Task: estimate the HSE result for a (001)-oriented surface of rubidium gold bromide (RbAuBr4) (space group P2_1/c) (4.4 Å slab).
Answer: surface energy per unit area 0.06 J m⁻²

Q: What does HSE give for the (110) Al2SbBi surface (space group I-42d) (17.7 Å slab)?
A: The surface energy per unit area is 0.54 J m⁻².

Q: What does MS-PBEl give for a (101)-oriented surface of TaSn2 intermetallic (space group I4/mcm) (8.6 Å slab) (remark: doubtful: it includes the strain energy of another functional's geometry)?
A: The surface energy per unit area is 1.17 J m⁻².

Task: estimate the HSE result for the (10-10) surface of ScPd4Ga2Al (space group R-3m) (6.3 Å film) (remark: doubtful: it includes the strain energy of another functional's geometry).
Answer: surface energy per unit area 1.41 J m⁻²

Q: What does GGA-PBEsol give for a (11-20)-oriented surface of cobalt antimonide (Co2Sb3) (space group R-3c) (9.6 Å slab)?
A: The surface energy per unit area is 1.20 J m⁻².

Q: What does AM05 give for the (100) surface of RuCo2Ni2 (space group C2/m) (3.6 Å film) (remark: doubtful: it includes the strain energy of another functional's geometry)?
A: The surface energy per unit area is 2.96 J m⁻².

Task: estimate the EAM (force field) result for a (10-11)-oriented surface of PdAg3 intermetallic (space group P6_3/mmc) (10.1 Å slab).
Answer: surface energy per unit area 1.23 J m⁻²

Task: estimate the HSE12 result for the (101) surface of Ta2W3 (space group P4/mmm) (12.5 Å film) (remark: doubtful: it includes the strain energy of another functional's geometry).
Answer: surface energy per unit area 4.02 J m⁻²

Task: estimate the r2SCAN+D3(BJ) result for a (101)-oriented surface of RuRh2Ga3 intermetallic (space group P4/mmm) (8.5 Å slab).
Answer: surface energy per unit area 2.62 J m⁻²

Q: What does MACE-MPA-0 (machine-learned potential) give for a (100)-oriented surface of CoAgAl intermetallic (space group I4mm) (8.7 Å slab)?
A: The surface energy per unit area is 1.39 J m⁻².

Q: What does HSE give for the (11-20) surface of SrHfP2 (space group R3m) (7.6 Å film) (remark: doubtful: it includes the strain energy of another functional's geometry)?
A: The surface energy per unit area is 0.93 J m⁻².

Task: estimate the HSE result for the (010) CsHS2O7 surface (space group P-1) (7.6 Å slab).
Answer: surface energy per unit area 0.07 J m⁻²

Q: What does GGA-PBEsol give for the (001) surface of RhAu8 (space group I4/mmm) (8.1 Å film)?
A: The surface energy per unit area is 1.38 J m⁻².

Task: estimate the PET-MAD-S 1.6+D3(BJ) (machine-learned potential) result for a (10-10)-oriented surface of magnesium palladium fluoride (MgPdF6) (space group R-3) (7.2 Å slab).
Answer: surface energy per unit area 1.45 J m⁻²

Task: estimate the GGA-PBEsol result for a (001)-oriented surface of cesium mercury gallium selenide (CsHg2GaSe4) (space group I222) (13.7 Å slab).
Answer: surface energy per unit area 0.13 J m⁻²

Q: What does r²SCAN give for the (110) surface of La2NiSn4 (space group Amm2) (4.8 Å film)?
A: The surface energy per unit area is 0.97 J m⁻².